Relaxed structures from a DFT study of interstitial H near the interface of Al2O3 on Ge(001)

They can include metastable forms and reference structures, such as a clean host or a free molecule. Learned potentials proposed many of the starting structures, and made any amorphous part.

A periodic cell (Al52Ge96H5O90, charge -1), relaxed in r2SCAN:
243
Lattice="11.3521 0 0 0 11.3521 0 0.9681 0.4424 29.8057" pbc="T T T"
O 8.519 8.752 0.068
Ge 5.027 10.572 0.415
Ge 2.063 1.961 0.513
Ge 4.397 4.235 0.468
Ge 7.48 1.423 0.677
Ge 10.599 4.883 0.728
Ge 1.079 6.545 0.803
Ge 7.463 7.447 0.823
Ge 9.878 9.711 0.865
Ge 3.362 0.323 1.88
Ge 5.976 2.937 1.898
Ge 0.304 3.038 1.912
Ge 3.083 5.744 1.947
Ge 5.838 8.803 1.974
Ge 8.853 5.859 2.095
Ge 0.244 8.477 2.061
Ge 8.778 0.069 2.18
Ge 1.762 10.127 3.207
Ge 4.474 7.257 3.327
Ge 10.291 1.556 3.379
Ge 7.34 4.407 3.351
Ge 4.646 1.599 3.49
Ge 1.768 4.31 3.458
Ge 7.345 10.004 3.536
Ge 10.197 7.236 3.615
Ge 0.373 0.137 4.768
Ge 8.802 2.977 4.766
Ge 5.941 5.849 4.767
Ge 3.089 8.689 4.753
Ge 5.993 0.135 4.902
Ge 3.173 2.948 4.897
Ge 0.324 5.752 4.865
Ge 8.782 8.649 4.971
Ge 10.213 4.362 6.237
Ge 1.709 7.25 6.233
Ge 4.528 10.056 6.232
Ge 10.268 10.109 6.248
Ge 1.745 1.522 6.276
Ge 7.433 1.565 6.269
Ge 4.568 4.431 6.252
Ge 7.354 7.188 6.288
Ge 0.278 2.953 7.642
Ge 8.853 0.15 7.69
Ge 5.989 2.992 7.66
Ge 3.132 5.835 7.662
Ge 8.815 5.78 7.675
Ge 0.289 8.649 7.669
Ge 5.944 8.64 7.652
Ge 3.159 11.463 7.687
Ge 4.581 1.554 9.094
Ge 10.262 1.563 9.113
Ge 1.685 4.393 9.059
Ge 7.419 4.37 9.101
Ge 4.546 7.243 9.086
Ge 10.221 7.219 9.107
Ge 7.391 10.046 9.06
Ge 1.723 10.056 9.076
Ge 3.089 2.955 10.473
Ge 8.84 2.965 10.53
Ge 6.01 5.843 10.459
Ge 11.656 5.809 10.532
Ge 3.117 8.642 10.496
Ge 8.794 8.644 10.514
Ge 0.351 11.496 10.493
Ge 6.032 11.491 10.509
Ge 4.52 4.456 11.778
H 4.707 1.677 11.933
Ge 4.527 10.079 11.87
Ge 10.255 10.105 11.862
Ge 1.727 1.521 11.998
Ge 7.52 1.492 11.967
Ge 10.252 4.364 11.964
Ge 7.385 7.207 11.962
Ge 1.708 7.274 11.967
Ge 5.576 2.618 12.947
Ge 3.196 5.822 13.266
Ge 5.895 8.675 13.291
Ge 11.609 8.739 13.34
Ge 11.578 2.86 13.43
Ge 8.78 5.728 13.376
Ge 3.123 11.382 13.423
Ge 9.019 11.502 13.414
Ge 7.214 4.229 14.599
Ge 1.825 4.314 14.611
Ge 7.388 10.104 14.585
Ge 10.181 7.278 14.667
Ge 4.617 1.397 14.824
Ge 4.513 7.231 14.775
Ge 1.603 10.127 14.912
Ge 10.13 1.678 15.141
Ge 11.771 5.869 15.812
Ge 6.538 0.525 15.989
Ge 6.31 6.04 15.971
Ge 8.572 8.577 16.022
Ge 3.102 2.794 16.104
Ge 2.775 8.362 16.138
Ge 7.89 2.606 16.354
Ge 0.545 0.445 16.55
O 7.481 7.251 16.695
O 1.494 7.05 16.819
H 11.057 5.172 16.985
O 1.755 1.919 17.087
O 6.325 3.149 17.394
O 9.101 9.508 17.38
H 6.089 11.434 17.367
O 3.56 9.134 17.467
O 3.554 3.572 17.647
O 5.776 5.858 17.706
O 8.675 2.359 18.049
O 11.698 11.012 18.08
O 6.467 9.162 18.195
Al 5.226 4.248 18.387
Al 6.598 7.351 18.517
Al 1.826 3.149 18.558
Al 0.973 6.765 18.57
Al 4.772 9.179 18.675
O 1.659 5.095 18.817
Al 7.02 2.423 18.971
O 11.396 3.065 18.973
Al 8.329 9.38 18.977
O 1.25 8.329 19.189
O 5.738 1.309 19.257
O 10.733 6.218 19.325
O 8.123 7.587 19.395
Al 11.68 9.787 19.367
Al 9.842 2.236 19.508
O 5.048 7.679 19.563
O 6.604 3.972 19.737
O 4.348 4.784 19.827
O 10.046 9.176 19.837
O 4.442 10.394 19.92
Al 11.188 4.588 20.019
O 7.687 10.666 20.039
O 2.474 3.014 20.219
Al 6.002 11.302 20.214
O 8.091 1.891 20.335
Al 2.688 4.928 20.328
Al 9.767 7.445 20.318
O 10.248 0.708 20.541
O 9.749 3.751 20.669
O 1.343 10.703 20.688
Al 5.606 4.432 21.128
O 2.94 6.577 21.08
Al 3.08 10.478 21.075
Al 4.511 7.497 21.247
Al 8.538 0.323 21.33
O 1.039 4.969 21.287
Al 11.602 0.448 21.637
Al 8.384 3.131 21.584
O 5.634 6.129 21.702
O 11.154 7.39 21.717
O 8.762 6.974 21.813
Al 2.711 2.393 21.862
Al 1.38 6.62 21.919
O 3.431 0.653 22.014
O 3.498 8.993 21.995
O 6.244 11.516 21.995
O 4.556 3.299 22.058
O 6.233 8.517 22.107
O 0.951 1.899 22.318
O 7.25 4.217 22.344
Al 7.058 6.981 22.275
O 8.795 1.682 22.561
O 8.489 10.347 22.666
Al 10.023 7.106 23.048
Al 4.887 0.6 23.06
Al 6.747 9.88 23.097
O 11.253 10.895 23.145
O 2.563 3.253 23.49
O 1.705 6.712 23.583
Al 3.839 9.066 23.749
Al 4.285 3.463 23.804
O 7.38 6.443 23.95
O 5.093 10.378 23.871
Al 0.884 2.693 24.039
Al 9.741 10.254 23.962
Al 7.102 4.586 24.098
O 10.369 5.787 24.226
O 9.986 8.458 24.172
O 4.816 1.832 24.31
Al 8.85 1.837 24.272
O 10.28 2.893 24.427
O 4.424 7.6 24.383
O 5.294 4.773 24.522
Al 1.032 10.914 24.546
O 7.36 2.76 24.581
O 2.57 10.015 24.629
Al 12.118 5.924 24.716
O 7.131 9.126 24.829
O 1.306 1.233 25.045
O 9.012 11.573 24.992
O 0.862 4.239 25.175
Al 9.924 4.401 25.388
Al 4.896 6.343 25.429
Al 7.637 7.474 25.364
O 11.206 10.068 25.577
O 8.146 4.714 25.674
Al 10.71 8.258 25.933
Al 5.162 1.473 26.051
O 12.008 6.977 26.137
O 6.566 11.734 26.181
Al 7.292 3.243 26.335
Al 6.411 9.976 26.265
O 3.713 0.575 26.448
O 9.038 7.639 26.406
Al 3.233 10.141 26.353
O 6.335 6.887 26.462
O 2.757 3.092 26.646
O 3.765 5.876 26.709
Al 8.383 11.68 26.735
Al 2.114 1.437 26.75
O 5.639 2.985 26.82
O 8.492 2.149 26.935
O 4.868 9.597 26.948
Al 0.905 3.836 26.951
O 10.443 4.053 27.044
O 2.747 8.503 26.953
O 1.686 10.968 27.218
Al 2.138 6.828 27.262
O 7.907 9.96 27.32
Al 11.258 10.571 27.43
O 11.93 2.164 27.483
Al 3.465 4.341 27.6
O 10.707 8.905 27.65
O 9.977 11.742 27.57
Al 10.134 2.274 27.765
O 1.773 5.083 27.856
Al 8.976 8.666 27.945
Al 6.394 6.823 28.269
Al 3.878 8.611 28.421
O 6.24 5.185 28.858
O 7.999 7.454 28.893
H 5.551 10.523 28.869
O 2.607 1.359 28.98
O 2.55 7.32 28.963
Al 2.131 11.039 28.988
O 5.247 7.79 29.057
H 10.985 5.053 29.161
O 11.766 10.795 29.295
O 9.622 2.596 29.435
O 3.955 3.772 29.35
O 3.294 9.918 29.442
O 7.33 0.74 29.65

A periodic cell (Al52Ge96H5O90, charge -1), relaxed in r2SCAN:
243
Lattice="11.3521 0 0 0 11.3521 0 0.9681 0.4424 29.8057" pbc="T T T"
O 8.512 8.735 0.069
Ge 5.026 10.56 0.414
Ge 2.059 1.946 0.51
Ge 4.394 4.219 0.466
Ge 7.477 1.408 0.679
Ge 10.595 4.864 0.728
Ge 1.074 6.527 0.806
Ge 7.456 7.429 0.828
Ge 9.872 9.692 0.87
Ge 3.359 0.309 1.879
Ge 5.979 2.928 1.893
Ge 0.301 3.021 1.912
Ge 3.081 5.729 1.944
Ge 5.834 8.791 1.976
Ge 8.85 5.841 2.093
Ge 0.24 8.458 2.062
Ge 8.775 0.052 2.18
Ge 1.757 10.108 3.204
Ge 4.469 7.243 3.326
Ge 10.288 1.539 3.378
Ge 7.339 4.395 3.354
Ge 4.65 1.592 3.478
Ge 1.768 4.294 3.456
Ge 7.342 9.99 3.538
Ge 10.191 7.217 3.613
Ge 3.087 8.675 4.75
Ge 0.373 0.121 4.762
Ge 8.807 2.967 4.763
Ge 5.942 5.843 4.766
Ge 5.993 0.133 4.893
Ge 3.183 2.936 4.888
Ge 0.319 5.735 4.86
Ge 8.778 8.63 4.968
Ge 10.219 4.345 6.239
Ge 4.572 4.42 6.249
Ge 1.705 7.231 6.229
Ge 4.527 10.054 6.216
Ge 10.263 10.091 6.241
Ge 1.76 1.502 6.258
Ge 7.433 1.557 6.265
Ge 7.351 7.178 6.296
Ge 0.32 2.944 7.618
Ge 5.95 8.666 7.637
Ge 8.864 0.148 7.677
Ge 5.997 2.988 7.665
Ge 3.143 5.832 7.654
Ge 8.811 5.759 7.671
Ge 0.285 8.633 7.663
Ge 3.156 11.441 7.683
Ge 4.576 1.536 9.084
Ge 10.303 1.556 9.075
Ge 1.713 4.379 9.062
Ge 7.422 4.359 9.117
Ge 10.217 7.201 9.096
Ge 4.546 7.274 9.055
Ge 1.72 10.033 9.077
Ge 7.397 10.062 9.064
Ge 5.976 5.842 10.42
Ge 3.1 2.92 10.49
Ge 8.851 2.916 10.496
Ge 11.663 5.789 10.522
Ge 3.103 8.617 10.489
Ge 8.789 8.631 10.508
Ge 0.345 11.476 10.47
Ge 6.021 11.5 10.519
Ge 4.544 4.409 11.78
Ge 10.254 4.335 11.935
Ge 7.369 7.187 11.94
Ge 4.516 10.065 11.855
Ge 10.261 10.08 11.853
Ge 1.7 1.5 11.993
Ge 7.503 1.498 11.986
Ge 1.707 7.231 11.976
Ge 6.649 3.648 12.675
Ge 3.193 5.761 13.254
Ge 8.889 5.812 13.341
Ge 5.892 8.663 13.274
Ge 11.658 8.77 13.325
Ge 11.568 2.855 13.442
Ge 3.121 11.385 13.379
Ge 9.023 11.482 13.391
H 4.967 2.6 13.933
Ge 1.816 4.297 14.643
Ge 7.384 10.095 14.562
Ge 4.484 7.217 14.736
Ge 10.232 7.352 14.683
Ge 4.547 1.404 14.81
Ge 7.517 4.378 14.819
Ge 1.622 10.148 14.91
Ge 10.126 1.622 15.136
Ge 11.788 5.897 15.813
Ge 6.492 0.526 15.917
Ge 6.268 6.088 15.988
Ge 8.57 8.604 16.025
Ge 3.061 2.755 16.146
Ge 2.782 8.368 16.142
Ge 7.942 2.502 16.372
Ge 0.547 0.435 16.582
O 7.453 7.287 16.689
O 1.52 7.058 16.838
H 11.05 5.214 16.983
O 1.722 1.916 17.148
H 6.021 11.472 17.302
O 6.367 3.15 17.383
O 9.087 9.529 17.391
O 3.574 9.139 17.466
O 3.562 3.546 17.668
O 5.773 5.863 17.722
O 8.694 2.312 18.07
O 11.702 10.98 18.097
O 6.464 9.177 18.224
Al 5.234 4.233 18.391
Al 6.59 7.363 18.538
Al 1.817 3.152 18.592
Al 0.981 6.753 18.584
Al 4.766 9.186 18.691
O 1.67 5.087 18.826
Al 7.03 2.41 18.975
O 11.388 3.067 19.008
Al 8.331 9.381 18.991
O 5.759 1.277 19.222
O 1.259 8.312 19.217
O 10.734 6.209 19.336
O 8.124 7.583 19.397
Al 11.686 9.768 19.392
Al 9.845 2.224 19.544
O 5.04 7.683 19.575
O 6.595 3.952 19.74
O 4.351 4.779 19.831
O 10.048 9.165 19.845
O 4.436 10.398 19.935
Al 11.175 4.585 20.049
O 7.695 10.659 20.06
O 2.475 3.013 20.243
Al 6.009 11.292 20.217
Al 2.694 4.924 20.343
Al 9.767 7.437 20.327
O 8.085 1.886 20.356
O 10.245 0.701 20.565
O 9.74 3.747 20.697
O 1.342 10.695 20.706
Al 5.604 4.425 21.136
O 2.944 6.57 21.097
Al 3.079 10.476 21.094
O 1.039 4.97 21.299
Al 4.512 7.495 21.263
Al 8.53 11.668 21.355
Al 8.377 3.12 21.61
Al 11.602 0.44 21.658
O 5.637 6.124 21.703
O 11.151 7.385 21.727
O 8.76 6.965 21.818
Al 2.709 2.388 21.883
Al 1.38 6.62 21.93
O 3.43 0.651 22.028
O 3.497 8.988 22.006
O 6.246 11.518 21.998
O 4.552 3.296 22.069
O 6.233 8.51 22.115
O 0.949 1.893 22.333
Al 7.058 6.974 22.284
O 7.239 4.21 22.353
O 8.791 1.673 22.583
O 8.486 10.339 22.685
Al 4.891 0.596 23.069
Al 10.021 7.098 23.057
Al 6.747 9.868 23.112
O 11.251 10.887 23.161
O 2.563 3.246 23.507
O 1.7 6.712 23.595
Al 4.284 3.456 23.818
Al 3.837 9.061 23.76
O 5.095 10.372 23.875
O 7.382 6.435 23.956
Al 9.741 10.245 23.982
Al 0.882 2.686 24.057
Al 7.098 4.58 24.11
O 10.366 5.778 24.232
O 9.982 8.448 24.182
O 4.818 1.825 24.32
Al 8.847 1.829 24.294
O 10.278 2.885 24.441
O 4.425 7.592 24.382
O 5.292 4.768 24.531
O 7.357 2.756 24.591
O 2.569 10.009 24.638
Al 1.03 10.907 24.563
Al 12.115 5.918 24.724
O 7.128 9.116 24.84
O 9.008 11.564 25.008
O 1.304 1.226 25.06
O 0.859 4.233 25.184
Al 9.921 4.395 25.399
Al 4.892 6.338 25.436
Al 7.636 7.464 25.374
O 11.199 10.059 25.586
O 8.143 4.71 25.685
Al 10.706 8.248 25.944
Al 5.161 1.463 26.062
O 12.003 6.968 26.145
O 6.564 11.724 26.193
Al 7.289 3.239 26.348
Al 6.41 9.965 26.278
O 9.036 7.629 26.416
Al 3.23 10.133 26.363
O 3.711 0.565 26.457
O 6.33 6.879 26.466
O 2.755 3.084 26.651
O 3.76 5.868 26.711
Al 2.115 1.429 26.769
O 5.637 2.976 26.828
Al 8.379 11.671 26.751
O 8.491 2.141 26.94
Al 0.902 3.829 26.96
O 2.744 8.493 26.956
O 4.866 9.584 26.952
O 10.44 4.047 27.053
O 1.682 10.956 27.223
Al 2.134 6.82 27.268
O 7.905 9.949 27.331
Al 11.254 10.562 27.442
O 11.927 2.158 27.492
Al 3.463 4.334 27.605
O 9.974 11.734 27.582
O 10.705 8.895 27.658
Al 10.132 2.267 27.774
O 1.771 5.075 27.862
Al 8.975 8.654 27.957
Al 6.39 6.811 28.274
Al 3.874 8.598 28.427
O 6.23 5.17 28.851
O 7.994 7.438 28.896
H 5.55 10.512 28.869
O 2.604 1.346 28.972
O 2.545 7.311 28.966
Al 2.126 11.025 28.994
O 5.243 7.777 29.062
H 10.979 5.035 29.161
O 3.95 3.757 29.35
O 11.763 10.782 29.302
O 9.619 2.588 29.441
O 3.293 9.907 29.444
O 7.328 0.728 29.644

A periodic cell (Al52Ge96H5O90, charge +1), relaxed in r2SCAN:
243
Lattice="11.3521 0 0 0 11.3521 0 0.9681 0.4424 29.8057" pbc="T T T"
O 8.523 8.745 0.086
Ge 5.025 10.564 0.397
Ge 2.068 1.952 0.511
Ge 4.403 4.224 0.472
Ge 7.483 1.416 0.675
Ge 10.599 4.87 0.707
Ge 1.079 6.532 0.801
Ge 7.466 7.436 0.825
Ge 9.883 9.702 0.87
Ge 3.365 0.308 1.869
Ge 5.981 2.926 1.903
Ge 0.303 3.031 1.899
Ge 3.085 5.734 1.941
Ge 5.833 8.793 1.958
Ge 8.859 5.844 2.084
Ge 0.248 8.463 2.06
Ge 8.778 0.059 2.178
Ge 1.77 10.114 3.195
Ge 7.351 4.401 3.349
Ge 4.475 7.248 3.314
Ge 10.292 1.55 3.368
Ge 1.767 4.299 3.447
Ge 4.646 1.58 3.48
Ge 7.34 9.992 3.522
Ge 10.197 7.219 3.605
Ge 0.379 0.13 4.748
Ge 3.091 8.675 4.742
Ge 8.812 2.971 4.763
Ge 5.946 5.847 4.756
Ge 5.994 0.122 4.892
Ge 3.169 2.928 4.877
Ge 0.324 5.737 4.854
Ge 8.78 8.638 4.95
Ge 4.575 4.406 6.218
Ge 10.226 4.352 6.239
Ge 1.71 7.235 6.217
Ge 4.529 10.042 6.22
Ge 10.274 10.095 6.217
Ge 1.741 1.513 6.267
Ge 7.431 1.556 6.253
Ge 7.358 7.188 6.281
Ge 5.993 2.987 7.645
Ge 3.136 5.797 7.619
Ge 0.285 8.637 7.646
Ge 8.876 0.153 7.652
Ge 0.29 2.943 7.654
Ge 8.817 5.774 7.658
Ge 5.947 8.643 7.651
Ge 3.152 11.445 7.667
Ge 4.556 7.189 9.036
Ge 7.429 10.057 9.034
Ge 4.563 1.548 9.065
Ge 10.255 1.552 9.109
Ge 1.714 4.384 9.065
Ge 7.423 4.363 9.082
Ge 10.22 7.212 9.088
Ge 1.709 10.053 9.054
Ge 6.004 5.808 10.446
Ge 3.073 8.556 10.408
Ge 6.086 0.2 10.456
Ge 3.109 2.935 10.492
Ge 8.822 2.955 10.52
Ge 11.659 5.804 10.515
Ge 8.796 8.633 10.508
Ge 11.677 11.469 10.489
Ge 4.768 9.83 11.579
Ge 4.567 4.391 11.805
Ge 10.258 4.349 11.935
Ge 7.388 7.175 11.938
Ge 10.223 10.105 11.873
Ge 1.642 1.567 11.974
Ge 7.458 1.564 12.015
Ge 1.703 7.251 11.967
H 3.717 10.674 12.544
Ge 3.179 5.767 13.246
Ge 5.938 3.045 13.292
Ge 8.844 5.763 13.327
Ge 5.928 8.613 13.312
Ge 11.61 8.75 13.33
Ge 8.962 11.514 13.415
Ge 11.535 2.887 13.46
Ge 2.923 0.277 13.632
Ge 1.791 4.328 14.637
Ge 7.36 10.102 14.6
Ge 4.45 7.212 14.749
Ge 10.188 7.306 14.688
Ge 4.674 1.543 14.779
Ge 7.435 4.335 14.772
Ge 1.528 10.128 14.985
Ge 10.094 1.666 15.146
Ge 11.758 5.886 15.842
Ge 6.452 0.48 16.01
Ge 6.25 6.077 15.993
Ge 8.552 8.584 16.034
Ge 3.092 2.83 16.124
Ge 2.757 8.362 16.173
Ge 7.881 2.504 16.401
Ge 11.859 0.491 16.617
O 7.468 7.243 16.663
O 1.494 7.056 16.835
H 11.035 5.185 17.003
O 1.751 1.937 17.096
O 6.355 3.15 17.378
O 9.093 9.516 17.379
H 5.934 11.531 17.407
O 3.585 9.142 17.457
O 3.574 3.573 17.66
O 5.766 5.864 17.719
O 8.684 2.334 18.063
O 11.685 11.037 18.123
O 6.463 9.155 18.189
Al 5.232 4.245 18.413
Al 1.819 3.164 18.594
Al 0.984 6.765 18.61
Al 6.583 7.357 18.565
Al 4.773 9.185 18.696
O 1.676 5.095 18.818
Al 7.033 2.417 18.999
O 11.389 3.067 18.99
Al 8.344 9.377 18.995
O 5.771 1.267 19.202
O 1.262 8.348 19.174
O 10.741 6.214 19.338
O 8.131 7.581 19.389
Al 11.684 9.792 19.408
Al 9.85 2.223 19.556
O 5.045 7.685 19.582
O 6.584 3.961 19.729
O 4.35 4.791 19.84
O 10.05 9.167 19.839
O 4.441 10.402 19.929
O 7.693 10.658 20.048
Al 11.179 4.586 20.053
O 2.48 3.016 20.234
Al 6.009 11.295 20.226
Al 9.773 7.439 20.339
O 8.09 1.896 20.361
Al 2.695 4.932 20.351
O 10.243 0.698 20.564
O 9.751 3.742 20.698
O 1.344 10.703 20.709
O 2.938 6.587 21.087
Al 3.084 10.483 21.099
Al 5.612 4.43 21.151
O 1.046 4.973 21.294
Al 4.514 7.504 21.278
Al 8.52 11.663 21.369
Al 8.398 3.118 21.633
Al 11.599 0.447 21.666
O 5.641 6.13 21.705
O 11.156 7.386 21.725
O 8.764 6.972 21.819
Al 2.712 2.392 21.883
Al 1.385 6.621 21.942
O 3.442 0.658 22.023
O 3.503 8.995 22.007
O 6.262 11.54 21.993
O 4.555 3.299 22.068
O 6.236 8.516 22.113
O 0.951 1.902 22.328
O 7.243 4.21 22.348
Al 7.061 6.98 22.293
O 8.804 1.667 22.59
O 8.488 10.335 22.689
Al 4.903 0.609 23.069
Al 10.025 7.101 23.063
Al 6.753 9.862 23.128
O 11.254 10.889 23.163
O 2.564 3.253 23.503
O 1.712 6.709 23.602
Al 4.285 3.462 23.821
Al 3.844 9.07 23.763
O 5.105 10.381 23.868
O 7.39 6.438 23.959
Al 9.746 10.247 23.989
Al 0.885 2.692 24.059
Al 7.104 4.582 24.113
O 10.375 5.781 24.235
O 9.989 8.451 24.186
O 4.822 1.833 24.323
Al 8.854 1.831 24.305
O 10.282 2.892 24.443
O 4.437 7.599 24.378
O 5.298 4.774 24.528
O 7.364 2.761 24.593
O 2.577 10.012 24.641
Al 1.036 10.908 24.563
Al 12.123 5.919 24.732
O 7.131 9.116 24.848
O 9.012 11.564 25.014
O 1.308 1.228 25.056
O 0.866 4.235 25.191
Al 9.928 4.401 25.407
Al 4.899 6.344 25.435
Al 7.643 7.464 25.381
O 11.205 10.063 25.59
O 8.149 4.715 25.689
Al 10.718 8.25 25.949
Al 5.163 1.471 26.066
O 12.014 6.969 26.153
O 6.567 11.732 26.201
Al 6.416 9.972 26.285
Al 7.292 3.245 26.351
O 9.045 7.632 26.419
Al 3.237 10.135 26.366
O 3.716 0.567 26.46
O 6.336 6.883 26.474
O 2.764 3.083 26.649
O 3.771 5.871 26.713
Al 2.118 1.43 26.757
O 5.636 2.989 26.834
Al 8.383 11.677 26.756
O 8.497 2.148 26.944
Al 0.915 3.831 26.966
O 2.757 8.496 26.965
O 4.874 9.592 26.969
O 10.45 4.051 27.062
O 1.688 10.959 27.228
Al 2.149 6.819 27.269
O 7.909 9.955 27.34
Al 11.258 10.569 27.44
O 11.937 2.159 27.496
Al 3.484 4.329 27.597
O 9.978 11.741 27.592
O 10.711 8.902 27.666
Al 10.141 2.273 27.775
O 1.79 5.072 27.874
Al 8.98 8.659 27.95
Al 6.396 6.817 28.279
Al 3.888 8.607 28.433
H 5.551 10.524 28.848
O 6.249 5.178 28.87
O 8.005 7.446 28.903
O 2.616 1.349 28.985
O 2.557 7.316 28.971
Al 2.136 11.028 28.993
H 10.974 5.041 29.145
O 5.253 7.782 29.081
O 11.772 10.792 29.31
O 9.628 2.598 29.448
O 3.967 3.758 29.363
O 3.299 9.91 29.463
O 7.328 0.738 29.652
